Simulation summary

Compound & Symmetry & Functional & Remark & Highest phonon wavenumber at q = 0 (without LO–TO splitting) [cm^-1] \\
\hline
W2CSi & P-6m2, No. 187 & DFT-PBEsol & without LO-TO splitting & 622 \\
PtPdSi2 & Pmn2_1, No. 31 & DFT-PBEsol & without LO-TO splitting & 401 \\
TaSiC2 & R3m, No. 160 & PET-OMat-S (machine-learned potential) & without LO-TO splitting & 722 \\
TaNbN2 & P-6m2 & PET-OMat-S (machine-learned potential) & without LO-TO splitting & 623 \\